[hybrid DFT (HSE06)] 3C-SiC [F-43m], Ta on C's site (remark: a further charge may be stable): maximum stable charge state, q_max = 3 e, q_min (lowest stable charge state) = 0.00 e
[DD-RSH-CAM] 2H-MoS2 [P63/mmc], P on S's site (remark: this method missed its lab check): maximum stable charge state, q_max = 0.00 e, q_min (lowest stable charge state) = -1 e
[DD-RSH-CAM] monoclinic ordered Ga₀.₁₂₅Al₀.₈₇₅N [Cm], arsenic at the aluminum position (AsAl), ordered alloy, Wyckoff position 2a, coordinated by 4 N at an average distance of 1.90 Å (remark: a further charge may be stable): maximum stable charge state, q_max = 2 e, q_min (lowest stable charge state) = -2 e
[r2SCAN with HSE06 band edges] rutile tin(IV) oxide [P4₂/mnm], copper interstitial defect (Cuᵢ) (remark: a lower state may be missing; the carriers may be the host's own; a charge may not be stable): maximum stable charge state, q_max = 3 e